Calculated properties

H abstraction from CH3OH* forming CH2OH* and H* on Rh(211) functionalized with 1.7 acac per nm², 1.78 nm² cell, acac: acetylacetonate / rev-vdW-DF2 (remark: the barrier may be too high, as the path starts above the reactants' lowest state) / r(C···H) of the scissile bond in the transition structure 1.49 Å / magnitude of the imaginary frequency at the transition state in the rigid-slab approximation 798 cm⁻¹ / net QTAIM charge on the adsorbate in the transition state 0.06 e / zero-point energy correction to the forward activation energy -0.17 eV
loss of one H atom from adsorbed (CH3)2NNH2 to the Ir(111) surface, leaving CH3N(CH2)NH2* and H*, at a CO precoverage of 7.8 per nm², 1.03 nm² surface supercell / rev-vdW-DF2 (remark: the layer rearranges into a higher form than its reference, and a lower one may exist) / r(C···H) of the scissile bond in the transition structure 1.50 Å / magnitude of the imaginary frequency at the transition state in the rigid-slab approximation 686 cm⁻¹ / net QTAIM charge on the adsorbate in the transition state 0.37 e / zero-point energy correction to the forward activation energy -0.15 eV
loss of one H atom from adsorbed (CH3)2NNH2 to the Ru(0001) surface, leaving CH3N(CH2)NH2* and H*, at a CH3 precoverage of 5.9 per nm², 1.02 nm² surface supercell / rev-vdW-DF2 / r(C···H) of the scissile bond in the transition structure 1.38 Å / magnitude of the imaginary frequency at the transition state in the rigid-slab approximation 777 cm⁻¹ / net QTAIM charge on the adsorbate in the transition state 0.03 e / zero-point energy correction to the forward activation energy -0.12 eV